cubic KBH4 [F-43m], (110) surface, 11.9 Å film by PET-MAD-S 1.6 (machine-learned potential) => surface energy 0.29 J/m2
BaSbBr [Fdd2], (010) surface, 5.1 Å film by PW91 => surface energy 0.28 J/m2
ordered TiSe0.5S0.5 [Imm2, No. 44], (100) surface plane, 6.7 Å film by r2SCAN (remark: doubtful: it includes the strain energy of another functional's geometry) => surface energy 1.39 J/m2
WC-type NbN, (11-20) surface plane, 10.3 Å film by PBEsol => surface energy 3.21 J/m2
ε-Ti2N [P42/mnm, No. 136], (100) surface plane, 4.9 Å film by PBE (remark: doubtful: it includes the strain energy of another functional's geometry) => surface energy 2.61 J/m2
SrLa [P-6m2], (11-20) surface, 5.8 Å film by optB88-vdW (remark: doubtful: it includes the strain energy of another functional's geometry) => surface energy 0.82 J/m2
In5P3Sb2 [I-4m2], (100) surface, 6.5 Å film by PBE+D3 (remark: doubtful: it includes the strain energy of another functional's geometry) => surface energy 0.67 J/m2
TiSiO4 [Pmn21, No. 31], (100) surface plane, 7.1 Å film by PBE => surface energy 1.59 J/m2